Simulation summary

- trigonal In2AlNP2 (space group P3m1, #156): rSCAN E_f -0.39 eV atom⁻¹
- tetragonal LaTiPd2Zn (space group I-4m2, #119): SevenNet-l3i5 (machine-learned potential) E_f -0.62 eV atom⁻¹
- monoclinic Pd5Ge (space group C2/m, #12): PET-OMat-S (machine-learned potential) E_f -0.29 eV atom⁻¹
- trigonal Zr3Ta2AlC2 (space group P3m1, #156): r2SCAN meta-GGA E_f -0.55 eV atom⁻¹
- trigonal Ta2CO (space group P3m1, #156): GGA-PBEsol E_f -0.81 eV atom⁻¹
- monoclinic K6Ag2IBr3 (space group C2, #5): rev-vdW-DF2 (remark: doubtful: it includes the strain energy of another functional's geometry) E_f -1.23 eV atom⁻¹
- orthorhombic Rb2KNaAu4Se2S2 (space group Imm2, #44): HSE06 hybrid DFT E_f -0.77 eV atom⁻¹
- BaSr2CaPt (space group P4/mmm): HSE06 hybrid DFT (remark: doubtful: it includes the strain energy of another functional's geometry) E_f -0.43 eV atom⁻¹
- BaIn2O2 (space group I41/amd): HSE06 hybrid DFT E_f -0.98 eV atom⁻¹
- Si5C2Ge3 (space group Cm): HSE06 hybrid DFT E_f 0.19 eV atom⁻¹
- InGaBAlP4 (space group Pm): r2SCAN meta-GGA E_f -0.29 eV atom⁻¹
- tetragonal InGa4Sb5 (space group I-4m2, #119): SevenNet-l3i5 (machine-learned potential) E_f -0.12 eV atom⁻¹
- BaCaAuBi (space group F-43m): GGA-PBEsol E_f -0.81 eV atom⁻¹
- orthorhombic Nb3Mo3RuCu (space group Pmm2, #25): HSE06 hybrid DFT E_f 0.01 eV atom⁻¹
- orthorhombic RhPdAg4 (space group Pmmm, #47): BLYP (remark: doubtful: it includes the strain energy of another functional's geometry) E_f 0.19 eV atom⁻¹
- hexagonal LuAuSi (space group P63mc, #186): MACE-MPA-0 (machine-learned potential) E_f -0.79 eV atom⁻¹
- orthorhombic Cs2Rb2KNa3S4 (space group Fmm2, #42): MACE-MPA-0+D3(BJ) (machine-learned potential) E_f -1.17 eV atom⁻¹
- orthorhombic CaF2 (space group Pnnm, #58): r2SCAN meta-GGA E_f -4.16 eV atom⁻¹; vs expt.: CaF2 (Fm-3m): formation enthalpy -290.3 kcal/mol
- Hf3N4 (space group C2/m): optB86b-vdW (remark: doubtful: it includes the strain energy of another functional's geometry) E_f -1.88 eV atom⁻¹
- orthorhombic HfAgNiCu (space group Pmmm, #47): r2SCAN meta-GGA E_f 0.02 eV atom⁻¹
- monoclinic MgCdHg2S4 (space group Cm, #8): DFT-LDA E_f -0.66 eV atom⁻¹
- rhombohedral Y2CoNiSe6 (space group R-3, #148): GGA-PBEsol E_f -0.99 eV atom⁻¹
- GaBrI2 (space group Cm): DFT-LDA E_f -0.88 eV atom⁻¹
- BeZn5Te6 (space group P3m1): r2SCAN meta-GGA E_f -0.53 eV atom⁻¹